DFT results

the gas-phase dissociative ionization e⁻ + RuMeCl → RuMe + Cl⁺ + 2 e⁻
functional: ωB97M-V//ωB97X-D3(BJ)
remark: not checked against measurements; a ground state's spin is unsure
thermochemical threshold energy at 0 K: 16.64 eV

amorphous InGaZnO<sub>4</sub> slab with an areal density of 6.9 OH per nm², etch step *In + *OH + HF(g) → *In-F + H2O(g) (HF turning OH into H2O, with its F going to In), 1.16 nm² cell
functional: rev-vdW-DF2//r²SCAN+rVV10
remark: not checked against measurements; a higher saddle may lie on the way; one patch of a glass that a learned potential made; the saddle covers only a later part of the step; the saddle covers only part of the step; the surface is metastable, as it has a lower form
reverse barrier (from the adsorbed products): 0.06 eV

interstitial O in amorphous In-Ga-Zn oxide (In:Ga:Zn = 1:3:6), at a site where it rests at charge 0 as a peroxide ion, with O bonded to Ga at 1.92 Å, Zn at 2.13 Å, Zn at 2.19 Å, and O bonded to Zn at 2.08 Å, Ga at 2.08 Å
functional: HISS
remark: a learned potential made the glass; not checked against measurements, and a related check on crystals missed; a single hole may be bound too weakly; one site in one model; includes a lasting rearrangement of the glass; a lower form of another sort isn't counted
effective correlation energy U: -0.96 eV

AlN (aluminum nitride), (V<sub>Al</sub> + V<sub>N</sub>) complex, charge +3, spin 3/2, about Cs symmetry, nucleus: Al with 4 N at 1.87 to 1.90 Å, 1.9 Å from the atom with the most spin, mean of 2 alike
functional: PBEsol on HSE06 geometries
remark: a state with opposed spins is lower; the ground state is unsure; the isotropic part lacks core polarization
isotropic ²⁷Al hyperfine coupling a: -8.01 MHz
axial ²⁷Al hyperfine coupling b (A∥ = a + 2b): 0.49 MHz

hydrogenated amorphous silicon (a-Si:H) containing 10% hydrogen (H<sub>12</sub>Si<sub>108</sub> supercell), one NH3 molecule
functional: transition-state theory on r²SCAN+rVV10
remark: not checked against measurements; a learned potential made the glass; may hold only below about 10^-5 Pa; for the intact gas, which may also react with the glass; uncertain by an order of magnitude or more; a real film may be far more permeable; in some cells the gas only turns or shifts at the saddle, or the barrier is only a lower bound for its path, or a lower path may be missing, or the top is approximate, as no saddle converged, or what the saddle joins is unconfirmed, or another electronic state may be lower
log10 of the permeability in mol/(m s Pa) (dilute gas, 25 °C, median over 5 cells): -61.3

uncharged aqueous species [Si(C<sub>2</sub>H<sub>3</sub>O<sub>2</sub>)(OH)<sub>3</sub>], tetrahedral, singlet, ligand bound by 1 carboxyl O; ligand, in any protonation state: acetate
functional: B3LYP-D4/C-PCM with no outer waters
O-H bond length of the most positive H: 0.969 Å
zero-point energy: 245.2 kJ/mol
coordination number of Si: 4

α-cristobalite SiO<sub>2</sub>(101) surface with 4.9 single silanol groups per nm², O atom (in C4H9AlO; bonded to C and Al; accepting an H bond from O) of the adsorbed product of the step O-AlMe(OiPr)* + H → O-Al(OiPr)(CH2)* + H2 (earlier: AlMe2(OiPr) monomer binds at O-H and loses Me as CH4), coverage 0.61 per nm²
functional: r²SCAN ΔSCF on r²SCAN+rVV10 geometries
remark: not checked against measurements; the product may have lower forms
core-level O 1s binding-energy shift (relative to O bonded to C and Al in gaseous AlMe2(OiPr)): -0.01 eV
initial-state part of the O 1s shift (relative to O bonded to C and Al in gaseous AlMe2(OiPr)): 0.60 eV
final-state (screening) part of the O 1s shift (relative to O bonded to C and Al in gaseous AlMe2(OiPr)): -0.61 eV

the gas-phase reaction Sc(OtBu)3 + H2O → Sc(OH)(OtBu)2 + tBuOH
functional: transition-state theory on r²SCAN-D4//PBE0-D3(BJ)
remark: not checked against measurements; the saddle lies below the separated products; the reactants first form a complex; the barrier from the reactants' complex may be much higher
log10 of the rate per molecule in s⁻¹ under 100 Pa of the co-reactant (200 °C): 6.8
log10 of the rate per molecule in s⁻¹ under 100 Pa of the co-reactant (400 °C): 6.7